* MgMn2As2 (space group P-3m1): r2SCAN ρ 4.85 g/cc, cohesive energy Ec 3.34 eV atom⁻¹
* NiUO4 (space group Imma): r2SCAN+U ρ 8.26 g/cc, energy above the convex hull of competing phases 5 meV/atom